First-principles data

crystal & space group & method & remark & result \\
\hline
HfSSe & R3m & r2SCAN+D3(BJ) & - & lattice constant a 3.581 Å; lattice constant c 19.06 Å; density 6.815 g/cm³; mean distance to the nearest neighbour 2.596 Å; shortest distance from Hf to its first shell of neighbours 2.552 Å; longest distance from Hf to its first shell of neighbours 2.684 Å \\
CdSnO$_{2}$ & P4mm & rev-vdW-DF2 & - & volume 17.4 Å³/atom \\
TaSi4C3Ge2 & P3m1 & DFT-PBEsol & - & density of states within about 0.2 eV of the Fermi level 0.306 states/eV per atom \\
MgSnN$_{2}$ (magnesium tin nitride) & Ima2 & PET-OMat-S (machine-learned potential) & without LO-TO splitting & highest zone-center phonon frequency 748 cm-1 \\